Formula & System & Method & Remark & Result \\
\hline
Cu(100), with half a layer of Cl in fourfold hollows (c(2×2)) & recoil ejection of Cu from the surface, kick along the outward normal to the Cu atom, which has 8 Cu-Cu and 2 Cu-Cl bonds to the surface and lies 1.66 Å below the highest atom, 1.01 nm² cell at 0 K, one trajectory after a recoil of 6.634 eV, the departing fragment being the kicked atoms with any ligands that hung on them, less any that have broken away & r2SCAN molecular dynamics & - & kinetic energy of the departing fragment along the normal (at 13.2 fs) 5.96 eV; kinetic energy of the departing fragment along the normal (at 24.2 fs) 4.84 eV; kinetic energy of the departing fragment along the normal (at 38.9 fs) 4.09 eV; kinetic energy of the departing fragment along the normal (at 51.82 fs) 3.85 eV; kinetic energy of the departing fragment along the normal (at 68.02 fs) 3.37 eV; kinetic energy of the departing fragment along the normal (at 85.64 fs) 2.69 eV \\
monoclinic HfO$_{2}$(-111), initially bare, with 0.8 HCl per nm² added & recoil ejection of HfCl from the surface, kick along the outward normal to the group HfCl as a whole with ligands that it shared with its neighbours, which has 6 Hf-O and 2 Cl-Hf bonds to the surface and whose Hf lies 1.82 Å below the highest atom, 1.31 nm² cell at 0 K, one trajectory after a recoil of 22.91 eV, the departing fragment being the kicked atoms with any ligands that hung on them, less any that have broken away & r2SCAN molecular dynamics & - & kinetic energy of the departing fragment along the normal (at 112.3 fs) 4.76 eV; kinetic energy of the departing fragment along the normal (at 136.3 fs) 4.48 eV; kinetic energy of the departing fragment along the normal (at 161.8 fs) 3.54 eV; kinetic energy of the departing fragment along the normal (at 193.3 fs) 2.14 eV; kinetic energy of the departing fragment along the normal (at 232.3 fs) 1.74 eV; kinetic energy of the departing fragment along the normal (at 269.8 fs) 1.66 eV \\
amorphous SiO$_{2}$ with 4.1 Si-CH$_{3}$ per nm² & recoil ejection of Si(CH3)2 from the surface, kick along the outward normal to the group Si(CH3)2 as a whole, which has 2 Si-O bonds to the surface and whose Si lies 2.64 Å below the highest atom, 1.45 nm² cell at 0 K, one trajectory after a recoil of 15.83 eV, the departing fragment being the kicked atoms with any ligands that hung on them, less any that have broken away & r2SCAN molecular dynamics & a learned potential made the glass & kinetic energy of the departing fragment along the normal (at 7.45 fs) 13.73 eV; kinetic energy of the departing fragment along the normal (at 15.94 fs) 10.57 eV; kinetic energy of the departing fragment along the normal (at 24.02 fs) 8.06 eV; kinetic energy of the departing fragment along the normal (at 35.1 fs) 6.12 eV; kinetic energy of the departing fragment along the normal (at 46.32 fs) 5.61 eV; kinetic energy of the departing fragment along the normal (at 57.96 fs) 4.24 eV \\
rearranged form of fluorinated wurtzite ZnO(10-10), with F & recoil ejection of Zn from the surface, kick along the outward normal to the Zn atom, which has 4 Zn-F and 1 Zn-O bonds to the surface and lies 1.34 Å below the highest atom, 1.34 nm² cell at 0 K, one trajectory after a recoil of 4.854 eV, the departing fragment being the kicked atoms with any ligands that hung on them, less any that have broken away & r2SCAN molecular dynamics & may be off, as the trajectory didn't conserve energy well & kinetic energy of the departing fragment along the normal (at 15.32 fs) 3.56 eV; kinetic energy of the departing fragment along the normal (at 33 fs) 2.35 eV; kinetic energy of the departing fragment along the normal (at 50.99 fs) 1.81 eV; kinetic energy of the departing fragment along the normal (at 74.99 fs) 1.15 eV; kinetic energy of the departing fragment along the normal (at 104.99 fs) 0.80 eV; kinetic energy of the departing fragment along the normal (at 152.99 fs) 0.25 eV \\